Calculated properties

HSE06 on r2SCAN geometries gives AlAs [F-43m, no. 216] (fully relaxed (111)[1-10] shear deformation) (remark: on a coarse k-mesh that may miss the band edges) a bandgap at the r2SCAN peak stress of 0.00 eV. r2SCAN meta-GGA predicts that InP [F-43m, no. 216] ([100] tensile deformation with full transverse and shear relaxation) (remark: on a k-mesh that may miss the band edges) has a computed E_g at 0% strain in tension of 1.02 eV, a computed E_g at 1% strain in tension of 0.98 eV, a computed E_g at 2.5% strain in tension of 0.91 eV, a computed E_g at 5% strain in tension of 0.79 eV, a computed E_g at 7.5% strain in tension of 0.64 eV and a computed E_g at 10% strain in tension of 0.48 eV. HSE06 hybrid DFT predicts that the Σ77 (645)[11-2] symmetric tilt grain boundary in diamond-cubic Si (remark: from thin grains and few k-points, so it can be tenths of an eV off; may depend on the cell's size) has a computed bandgap of 1.19 eV, an E_HOMO − E_VBM,bulk of 0.00 eV and a lowest unoccupied level with respect to the bulk conduction band bottom of 0.06 eV. HSE06 on r2SCAN geometries gives a periodically ordered alloy containing 1 Sc_Ga per 2 Ga lattice sites in GaN [P6_3mc, no. 186] (wurtzite phase, neutral GaScN2 cell with P3m1 symmetry, Sc ordered in complete (0001) layers, under uniaxial tensile stress along [0001]) (remark: on a coarse k-mesh that may miss the band edges) a band gap at the r2SCAN peak stress (highest occupied to lowest unoccupied level, zero if the solute adds carriers) of 2.56 eV. r2SCAN meta-GGA predicts that Al2O3 [R-3c, no. 167] (corundum-type, under uniaxial compressive stress along [2-1-10]) (remark: on a k-mesh that may miss the band edges) has a computed energy gap E_g when compressively strained by 0% of 7.19 eV, a computed energy gap E_g when compressively strained by 0.8% of 7.25 eV, a computed energy gap E_g when compressively strained by 2% of 7.27 eV, a computed energy gap E_g when compressively strained by 4% of 7.25 eV, a computed energy gap E_g when compressively strained by 6% of 7.18 eV and a computed energy gap E_g when compressively strained by 8% of 7.06 eV. r2SCAN meta-GGA gives cleavage through a sheet of interstitial H in the (111) plane of C [Fd-3m] (18.24 H per nm² or 1 per primitive cell of the plane, neutral cell, cut between atomic planes 1.54 Å apart) (remark: the electronic state may change as the cut opens; the guests by themselves already part the crystal; on a k-mesh that may miss the band edges) a computed energy gap E_g with the separation across the cleavage plane rigidly increased by 0.25 Å of 1.04 eV, a computed energy gap E_g with the separation across the cleavage plane rigidly increased by 0.45 Å of 1.07 eV, a computed energy gap E_g with the separation across the cleavage plane rigidly increased by 0.65 Å of 1.10 eV, a computed energy gap E_g with the separation across the cleavage plane rigidly increased by 0.9 Å of 1.13 eV, a computed energy gap E_g with the separation across the cleavage plane rigidly increased by 1.4 Å of 1.15 eV and a computed energy gap E_g with the separation across the cleavage plane rigidly increased by 2.2 Å of 1.29 eV. r2SCAN meta-GGA gives cleavage fracture on (11-20) planes in LiNbO3 [R3c, no. 161] (LiNbO3-type structure, a corrugated cut whose sides interlock by 0.73 Å, with O outermost on both sides) (remark: this cut was chosen for its relaxed work, and a flat one may break fewer bonds; on a k-mesh that may miss the band edges) a computed energy gap E_g with the separation across the cleavage plane rigidly increased by 0.15 Å of 3.92 eV, a computed energy gap E_g with the separation across the cleavage plane rigidly increased by 0.3 Å of 3.57 eV, a computed energy gap E_g with the separation across the cleavage plane rigidly increased by 0.45 Å of 3.23 eV, a computed energy gap E_g with the separation across the cleavage plane rigidly increased by 0.6 Å of 2.94 eV, a computed energy gap E_g with the separation across the cleavage plane rigidly increased by 0.8 Å of 2.70 eV and a computed energy gap E_g with the separation across the cleavage plane rigidly increased by 1.05 Å of 2.55 eV. DFT (PBEsol) gives the (201) twin boundary in β-Ga2O3 (remark: from thin grains and few k-points, so it can be tenths of an eV off; may depend on the cell's size) a computed bandgap of 1.98 eV.